Computed values

With r²SCAN molecular dynamics, we obtain for one impact of a neutral 15 eV He atom on pristine W(100) (incident along the normal, on a line that passes 1.18 Å from W at the top and 1.37 Å from W 1.5 Å below the top, slab at 0 K) (remark: one trajectory, not a mean) a largest depth attained by He along the inward normal from the uppermost host atom (negative above it) of 3.15 Å, a nearest approach of the impinging particle to any tungsten atom of 1.24 Å and an energy of the most energetic W recoil in the target of 2.03 eV.